Computed values

crystal; symmetry; case; method; remark; result
LiTiP2O7; P21; neutral Ti vacancy, 44-atom cell; MS-PBEl; doubtful: a label or description may not fit the structure that was computed; "theoretical maximum gap around the Fermi energy 2.628 eV; theoretical energy separation between the highest filled and lowest empty states 2.628 eV"
ZrTiWSi2; No. 65; -; r2SCAN; -; "DOS near EF (about ±0.4 eV) 0.386 states/eV per atom; GH 117.5 GPa; Hill Young's modulus EH 290.6 GPa; ΔE_mix vs. P4/mbm Ti2WSi2 and P4/mbm Zr2WSi2 26.40 meV/atom; Poisson's ratio from the Hill-averaged bulk and shear moduli 0.236; longitudinal sound velocity vl (polycrystalline) 6.559 km s⁻¹"
Mg2CdHgSe4; P3m1; (11-20) surface, 8.6 Å film; PBEsol; -; surface energy σ 0.33 J/m^2
stannite-type Cu2HgSiTe4; -; iridium at the copper position, 1 in 8; r2SCAN+rVV10; doubtful: the moment doesn't fit the electron count, so bands are partly filled on this k-mesh; "net spin magnetisation per cell 0.915 Bohr magnetons; maximum spin magnetic moment on a single atom 0.382 Bohr magnetons"